{"compound": "Y3RhIr2Ga2Sn", "space_group": "Amm2", "method": "r²SCAN", "electrons per atom (filled shells, Sn 5p)": 2.7, "band centre from the Fermi level (filled shells, Sn 5p) [eV]": -3.27}
{"compound": "monoclinic Pt-Sn compound Pt7Sn3", "space_group": "C2/m", "method": "r²SCAN", "resistivity times mean free path along worst axis [×10⁻¹⁶ Ω m²]": 45.8}
{"compound": "orthorhombic K2CsTeCl", "space_group": "Cmcm", "method": "r²SCAN+rVV10", "quadrupole coupling size (K) [MHz]": 2.27, "highest NQR line (K) [MHz]": 1.14, "field gradient Vzz (Te) [×10²¹ V/m²]": 6.51, "field gradient's asymmetry (Te)": 0.87, "field gradient Vzz (Cl) [×10²¹ V/m²]": -1.14, "field gradient's asymmetry (Cl)": 0.32}
{"compound": "Ba2La2MgTi3O12", "space_group": "P-3", "method": "r²SCAN", "electron density of states mass [m_e]": 4.3, "effective density of conduction states at 300 K [per cm³]": 2.2e+20, "distance to the next conduction band [eV]": 0.00, "hole mass [m_e]": 4.6, "hole density of states mass [m_e]": 4.8, "effective density of valence states at 300 K [per cm³]": 2.6e+20}
{"compound": "Na2HgPb", "space_group": "Cmcm", "method": "r²SCAN", "resistivity times mean free path along worst axis [×10⁻¹⁶ Ω m²]": 176}
{"compound": "rhombohedral HgK2GeBr6", "space_group": "R3", "method": "r²SCAN+rVV10", "theoretical least direct gap with spin-orbit coupling [eV]": 1.59}
{"compound": "orthorhombic Th-Pd compound ThPd", "space_group": "Pnma", "method": "r²SCAN", "field gradient Vzz (Th) [×10²¹ V/m²]": 21.6, "field gradient's asymmetry (Th)": 0.09, "quadrupole coupling size (Th) [MHz]": 1624, "highest NQR line (Th) [MHz]": 486, "field gradient Vzz (Pd) [×10²¹ V/m²]": 7.23, "field gradient's asymmetry (Pd)": 0.21}
{"compound": "MgPt4", "space_group": "Imma", "method": "r²SCAN", "plasma frequency [eV]": 5.07, "rms Fermi velocity [×10⁵ m/s]": 5.01, "resistivity times mean free path [×10⁻¹⁶ Ω m²]": 10.8, "lowest plasma frequency [eV]": 3.84, "highest plasma frequency [eV]": 6.08, "resistivity times mean free path along best axis [×10⁻¹⁶ Ω m²]": 8.58}
{"compound": "Rb3MgNp3S8", "space_group": "C2/m", "method": "r²SCAN+rVV10", "sizes of spin moments (with spin-orbit coupling, Np) [μB]": 3.04, "net spin moment (with spin-orbit coupling) [μB per formula unit]": 9.60}
{"compound": "tetragonal barium strontium chloride (Ba3SrCl8)", "space_group": "I4/mmm", "method": "r²SCAN+rVV10", "mean electron effective mass [electron masses]": 0.85}
{"compound": "orthorhombic Ni-Rh-Pt compound NiRhPt14", "space_group": "Amm2", "method": "r²SCAN", "net magnetic moment [μB per atom]": 0.4}
{"compound": "trigonal cesium potassium manganese chloride (Cs3KMn2Cl8)", "space_group": "P-3m1", "method": "r²SCAN+U+rVV10", "mean Bader basin volume (Cs) [Å³]": 41.1, "mean Bader basin volume (K) [Å³]": 18.9, "mean Bader basin volume (Mn) [Å³]": 14.1, "mean Bader basin volume (Cl) [Å³]": 37.6}